First-principles data

a free-standing (211) film of 5 cation layers cut from antipolar orthorhombic (Pbca) Hf0.5Zr0.5O2, indexed on a 10.0 × 5.2 × 5.1 Å cell, Hf and Zr in alternate planes, with 4 × (O replaced by 2 F) on each face per 90 Å² cell by one-shot HSE06 on r2SCAN+rVV10 orbitals and geometries (remark: not checked against measurements; the k-mesh can miss a band edge) → electron affinity (EA) from the bulk conduction band minimum, higher-vacuum-level face 3.39 eV, E<sub>vac</sub> − E<sub>CBM</sub>(bulk) at the face with the lower vacuum level 3.33 eV
unsupported (010) nanosheet comprising 2 cationic layers of orthorhombic Pca21-ZrO<sub>2</sub>, polar c axis, bare surfaces by r2SCAN+rVV10 (remark: not checked against measurements; it may have no barrier to the lower form; only metastable; the k-mesh can miss a band edge) → electron affinity from the bulk CBM, averaged over both surfaces 2.79 eV
freestanding (110)-oriented rutile SnO<sub>2</sub> (P42/mnm) film 4 cation layers thick, p(2×1), both faces with 1 O replaced by 2 F apiece, per 43 Å² cell by one-shot HSE06 on r2SCAN+rVV10 orbitals and geometries (remark: not checked against measurements; the k-mesh can miss a band edge) → electron affinity from the bulk CBM, averaged over both surfaces 7.12 eV
unsupported 8-cation-layer HfO<sub>2</sub> (101) slab cleaved from the tetragonal P42/nmc phase, orientation given for a 3.6 × 3.6 × 5.2 Å bulk cell, each surface carrying 4 adsorbed H<sub>2</sub>O per 45 Å² by r2SCAN+rVV10 (remark: not checked against measurements; it may have no barrier to the lower form; sensitive to the arrangement of H; only metastable; the k-mesh can miss a band edge) → electron affinity from the bulk CBM, averaged over both surfaces 0.51 eV
unsupported (0001)-oriented slab of 4 cation layers from the P-3m1 hexagonal polymorph of La<sub>2</sub>O<sub>3</sub>, hkl for a 3.9 × 3.9 × 6.1 Å cell, 2×2 in-plane cell, +1 H<sub>2</sub>O per face per 53 Å² by r2SCAN+rVV10 (remark: not checked against measurements; it may have no barrier to the lower form; sensitive to the arrangement of H; only metastable; the k-mesh can miss a band edge) → electron affinity from the bulk CBM, averaged over both surfaces 0.82 eV
6-cation-layer unsupported (101) slab of anatase TiO<sub>2</sub> (space group I41/amd), dopants in the second cation layer: 1 La for Ti and 1 interstitial H in a bare 2×1 cell of 39 Å² by one-shot HSE06 on r2SCAN+rVV10 orbitals and geometries (remark: not checked against measurements; one-shot gaps come out too wide in this compound; the k-mesh can miss a band edge) → electron affinity (E<sub>vac</sub> − E<sub>C</sub>), near-dopant face 3.99 eV, electron affinity (E<sub>vac</sub> − E<sub>C</sub>), far face 4.18 eV, theoretical energy gap (counting any surface states) 4.12 eV
(0001) slab in vacuum with 2 cation layers cleaved from bulk wurtzite AlN (space group P6_3mc), (2×2) cell, OH⁻(ads) on the (+) face, H⁺(ads) on the (−) face, 3 of each per 33 Å² by HSE06 on r2SCAN+rVV10 geometries (remark: not checked against measurements; it may have no barrier to the lower form; sensitive to the arrangement of H; only metastable; the k-mesh can miss a band edge) → E<sub>vac</sub> − E<sub>CBM</sub>(bulk) at the positive polar face 1.90 eV, depth of the bulk conduction band minimum below the vacuum level of the negative polar face -0.32 eV
freestanding (100)-oriented rutile TiO<sub>2</sub> (P42/mnm) film 6 cation layers thick, 2×2 slab, both faces treated alike, 1 × (2 N substituting 3 O) per face, per 54 Å² cell by r2SCAN+rVV10 (remark: not checked against measurements; the k-mesh can miss a band edge) → electron affinity (EA) from the bulk conduction band minimum, higher-vacuum-level face 5.19 eV, E<sub>vac</sub> − E<sub>CBM</sub>(bulk) at the face with the lower vacuum level 5.14 eV
6-cation-layer unsupported (101) slab of anatase TiO<sub>2</sub> (space group I41/amd), 2×1 cell with bare faces: 2 Lu substituted for Ti, 1 V_O, 39 Å² cell, dopant layer = 2nd cation layer from the surface by one-shot HSE06 on r2SCAN+rVV10 orbitals and geometries (remark: not checked against measurements; one-shot gaps come out too wide in this compound; the k-mesh can miss a band edge; 4f levels left out) → electron affinity (E<sub>vac</sub> − E<sub>C</sub>), near-dopant face 3.77 eV, electron affinity (E<sub>vac</sub> − E<sub>C</sub>), far face 4.11 eV, theoretical energy gap (counting any surface states) 4.27 eV
free-standing 6-cation-layer film of BCT-GaN (P42/mnm) with (100) faces, hkl for a 5.5 × 5.5 × 3.2 Å cell, 2×1 in-plane cell, +4 H<sub>2</sub>O per face per 35 Å² by r2SCAN+rVV10 (remark: not checked against measurements; sensitive to the arrangement of H; the k-mesh can miss a band edge) → electron affinity from the bulk CBM, averaged over both surfaces 2.15 eV